First-principles data

B-doped Cu(111) (one substitutional B in the topmost layer) by r²SCAN+rVV10 on rescaled rev-vdW-DF2 geometries (remark: the same calculation in rev-vdW-DF2 missed its lab check on pure metals) → substitution energy (B taken from gaseous BH3 minus 3/2 H2, Cu returned to solid Cu) 0.42 eV, segregation energy (from the like site 4.1 Å deep, negative if this site is favored) -0.34 eV
H-terminated Si(100)-(2×1) (one H per dimer atom), C atom (in C2H5; bonded to 2 H and C, and to Si of the surface) of reacted C2H4 (turned into C2H5 (with H from the slab, on Si)), coverage 0.85 per nm² by HSE06 ΔSCF on r²SCAN+rVV10 geometries (remark: not checked against measurements; other products may be lower) → core-level C 1s binding-energy shift (relative to C bonded to 2 H and C in gaseous C2H4) -2.07 eV
the reaction MoH2(EtCp)2(g) + 7 HCHO(g) → Mo(s) + 7 C2H2(g) + 7 CO(g) + 10 H2(g) by optB88-vdW//rev-vdW-DF2 (remark: this method missed its lab check, putting depositions too far uphill) → electronic reaction energy 19.65 eV, reaction free energy with each gas at 1 bar (200 °C) 6.39 eV, reaction free energy with each gas at 1 bar (300 °C) 4.11 eV, reaction free energy with each gas at 1 bar (400 °C) 1.81 eV
monoclinic HfO2 (P21/c) alloyed with Al and Ta at 3.12% and 3.12% of the metal sites, respectively, stress-free, one quasi-random Hf30AlTaO64 cell by LDA (remark: not checked against measurements) → energy relative to the polar Pca21 phase -53.0 meV per formula unit
Ta–O bond cleavage in TaO(OH)2-OTaO(OH)2 (a cluster model of Ta2O5) by H2O2 in aqueous solution with the reagent's O–O bond left intact, 3 further explicit waters, etchant at 1 mol/L, a path on which the metal first binds the new group by r²SCAN-D4/SMD//B3LYP-D4 (remark: this method missed its lab check; includes the metal's uptake of water; the metal may hold too few waters; forms with a further bridge, which can be much lower, were left out) → Gibbs energy of the fourth transition state relative to the separated reactants (2 H transfers, 25 °C) -71.1 kJ/mol, Gibbs energy of the fourth intermediate relative to the separated reactants (with the bond whole and a new group other than water on the metal, 25 °C) -104.0 kJ/mol, Gibbs energy of the fifth transition state relative to the separated reactants (Ta-O breaks, 25 °C) -56.7 kJ/mol, Gibbs energy of the product complex relative to the separated reactants (25 °C) -72.0 kJ/mol
gas-phase dissociative ionization e⁻ + Ir(hfac)(cod) → Ir(cod)⁺ + hfac + 2 e⁻, cod: 1,5-cyclooctadiene, hfac: hexafluoroacetylacetonato by B2GP-PLYP-D3(BJ)//ωB97X-D3(BJ) (remark: not checked against measurements) → thermochemical threshold energy at 0 K 11.50 eV
Ag adatom on free-standing single-layer 1H-MoS2 under 6% biaxial tensile strain, with one S vacancy in the top face and one in the bottom face as close as possible by RPBE on r²SCAN+rVV10 geometries (remark: not checked against measurements; leaving the opening costs more) → barrier to pass through the sheet from where it lands 1.64 eV
the gas-phase reaction SiF3(NH2) → SiF2(NH2) + F by ωB97M(2)//PBE0-D3(BJ) → bond dissociation enthalpy at 298 K 678.7 kJ/mol
Mo3Al (Pm-3n) by RPBE on rescaled r²SCAN geometries (remark: not checked against measurements) → bulk ballistic conductance per area at 300 K (along [111]) 0.502 ×10¹⁵ S/m²
TaC/o-Hf0.5Zr0.5O2/TaC stack in short circuit ((001)-oriented Pca2_1 film, Ta-terminated (111) electrodes), 8 cation planes thick, ordered alloy, rock-salt TaC strained to fit the film, abrupt single-domain model, polarization counted from cubic fluorite, planes counted from the interface that the polarization points away from by r²SCAN+rVV10 (remark: not checked against measurements) → mean cation Bader charge in cation plane 7 2.66 e, mean cation Bader charge in cation plane 8 2.18 e
Cu2O(100) with 5.6 bridging OH per 100 Å² (model for the native oxide on copper), TiCl4 adsorbed, 1.43 nm² cell by HSE06-D3(BJ)//r²SCAN+rVV10 (remark: not checked against measurements; includes a rearrangement of the surface) → molecular adsorption energy (negative if bound) -1.24 eV
GaAs (gallium arsenide) (F-43m), Ga-site Mg at the (111) ESF, charge -1 by PBEsol on rescaled r²SCAN geometries (VASP) (remark: not checked against measurements; uncertain by about 0.005 eV from the potential step across the fault) → segregation energy (on the site nearest the fault plane, negative if bound, from the side of the polar fault on which the guest's energy is lower) -0.012 eV, segregation energy (on the lowest site near the fault, negative if bound, from the side of the polar fault on which the guest's energy is lower) -0.022 eV
TiN(111), with a full layer of O in the places of the next N, and H on one O in three, Mo atom (bonded to H and 5 Cl, and to Ti of the surface) of intact adsorbed MoCl5, coverage 1.08 per nm² by RPBE ΔSCF on r²SCAN+rVV10 geometries (remark: its lab check passed, but had no case like this; an idealized termination; may be in another magnetic state; its calibration, in a metal, may not carry over; a bond of the surface opens; less sure for a transition metal in a compound) → core-level Mo 3d5/2 binding energy (from the Fermi level, calibrated to one measured line) 228.03 eV
the reaction AlCl2* → AlCl* + Cl* on Al-terminated Al3Ta(110) by harmonic transition-state theory on RPBE//rev-vdW-DF2 → log10 of the forward rate constant in s⁻¹ (200 °C) 7.5, log10 of the forward rate constant in s⁻¹ (300 °C) 8.4, log10 of the forward rate constant in s⁻¹ (400 °C) 9.0, log10 of the backward rate constant in s⁻¹ (300 °C, per site at unit coverages) 12.4
Nb2N (diniobium nitride) (P-31m), Al-on-Nb substitution (Al_Nb) by PBEsol on r²SCAN geometries (remark: not checked against measurements) → solution energy (against bulk Al and bulk Nb) 1.31 eV
2H-phase WS2 (P63/mmc) with 1% As-for-S substitution (dopant concentration 3.7×10²⁰ cm⁻³), bulk layered crystal, periodic array of neutral dopants, at the undoped r2SCAN+rVV10 lattice, no spin-orbit coupling by r²SCAN on r²SCAN+rVV10 geometries (remark: not checked against measurements) → Fermi level below the valence band edge (undoped host with as many holes in jellium) 0.268 eV
monoclinic (P21/c) ZrO2 with Ti on 6.25% of the cation sites, clamped to the polar phase's (001) plane at +1% biaxial strain, in its own lowest orientation, one quasi-random Zr30Ti2O64 cell by r²SCAN+rVV10 (remark: not checked against measurements) → shortest edge of the pseudocubic cell 5.091 Å, middle edge of the pseudocubic cell 5.216 Å, longest edge of the pseudocubic cell 5.317 Å
splitting of chemisorbed SiClF into adsorbed SiCl and a fluorine adatom on Si-terminated NbSi2(10-12) by r²SCAN+rVV10//rev-vdW-DF2 (remark: the same calculation in rev-vdW-DF2 missed its lab check; the surface itself rearranges) → activation barrier from the adsorbed reactant 0.51 eV
third intermediate in the aqueous cleavage of the Si-Si bond of Si(OH)F2-SiH3 (a cluster model of silicon) by HF2⁻, 3 further explicit waters, etchant at 1 mol/L, associative path; at this point: with the bond broken and a new group on the center by B3LYP-D4/C-PCM → Si-Si distance (bond to the leaving group) 6.308 Å
gas-phase dissociative electron attachment e⁻ + SiH2(NMe2) → SiH2⁻ + NMe2 by CCSD(T)//ωB97X-D3(BJ) (remark: not checked against measurements) → thermochemical threshold energy at 0 K 1.91 eV
the gas-phase protolysis TiBr4 + HCOOH → Ti(HCOO)Br3 + HBr by PW6B95-D3(BJ) on a saddle from the learned potential OrbMol-v2 (remark: not checked against measurements; DFT didn't confirm this saddle) → transition-state electronic energy relative to the separated reactants (singlet path) 27.6 kJ/mol
WSi2 (tungsten disilicide) (I4/mmm), substitutional Pt on the W site at a stacking fault on the (110) plane, with a shift of 1/4[1-11] by r²SCAN → Bader charge of Pt (on the site nearest the fault plane) -1.37 e, distance from Pt to its nearest atom (on the site nearest the fault plane) 2.449 Å, Bader charge of Pt (far from the fault) -1.21 e, distance from Pt to its nearest atom (far from the fault) 2.535 Å, relaxation volume (far from the fault) 3.0 Å³
diffusion of the Ni self-interstitial along the Σ3 (111)[1-10] symmetric tilt grain boundary in fluorite NiSi2 by r²SCAN (remark: not checked against measurements; a path might leave an antisite behind) → migration barrier in the easiest direction minus the bulk's -0.98 eV, migration barrier in the easiest direction minus the bulk's, plus the segregation energy -2.50 eV
CH3-terminated amorphous SiO2 (4.1 Si-CH3 nm⁻²), C atom (in C5H8O2; bonded to O and 3 C; C-O 1.40 Å, C-C 1.50 to 1.52 Å) of reacted acetylacetone (enol) (turned into C6H11O2 (with CH3 from the slab, on Si)), coverage 0.69 per nm² by r²SCAN on r²SCAN+rVV10 geometries (remark: one small patch, and a learned potential made the glass; other products may be lower) → Bader charge of C (ground state) 0.53 e, Bader charge of C (with the core hole, counting its charge) -0.53 e, adsorbate's gain of Bader electrons with the core hole (which overstates the charge transfer) 0.24
B2 adsorbed on the Ir (111) facet by r²SCAN+rVV10//rev-vdW-DF2 (remark: the same calculation in rev-vdW-DF2 missed its lab check) → formation energy (against BH3(g) and H2(g)) -3.07 eV
Ta2N (ditantalum nitride) (P-31m), Sn-on-Ta substitution (Sn_Ta) by optB86b-vdW on r²SCAN geometries (remark: not checked against measurements) → solution energy (against bulk Sn and bulk Ta) 3.63 eV
Si(nPr)Cl3 adsorbed on bare Ru(0001), coverage 0.99 per nm², intact by rev-vdW-DF2 (remark: the same calculation in r2SCAN+rVV10 missed its lab check; at best metastable, as a reacted form is lower in r2SCAN+rVV10) → adsorption energy (negative if bound) -0.87 eV
gaseous Ir(CO)(NH3), name: ammine(carbonyl)iridium by ωB97X-D3(BJ) → zero-point energy 1.275 eV, lowest harmonic wavenumber 27 cm-1, highest harmonic wavenumber 3608 cm-1
the gas-phase dissociation FeBr(CO)3 → FeBr(CO)2 + CO by B2GP-PLYP-D3(BJ)//ωB97X-D3(BJ) (remark: not checked against measurements; a ground state's spin is unsure; spin-contaminated) → bond dissociation energy at 0 K 1.48 eV
InGaZnO4 (P2/m), Hf on In's site, Ga and Zn ordered in rows, charge +1, on the In site with 6 O at 2.17 to 2.23 Å, atom: Hf with 7 O at 2.07 to 2.33 Å, part of the defect by HSE06 ΔSCF on r²SCAN geometries (remark: such values missed their lab check, which had only other elements; the frozen core may make Hf's shifts 10 to 20% too large) → core-level Hf 4f binding-energy shift (relative to Hf on Ga's site at charge +1) 0.35 eV
gas-phase dissociative electron attachment e⁻ + AsMe → As + CH3⁻ by ωB97M-V//ωB97X-D3(BJ) (remark: not checked against measurements) → thermochemical threshold energy at 0 K 2.35 eV
a-TiO2 with a surface OH coverage of 4.1 per nm², reaction O-H* + MoO2Cl2 → O-MoO2Cl* + HCl at a full inhibitor layer of butanethiol (bound by BuSH + OH* → C4H9S* + H2O; 2.7 per nm²), 1.46 nm² cell by rev-vdW-DF2//r²SCAN+rVV10 (remark: not checked against measurements; one patch of a glass that a learned potential made; other bonds change too; the separated products may be too high) → reaction energy (from the separated reactants to the separated products) -0.33 eV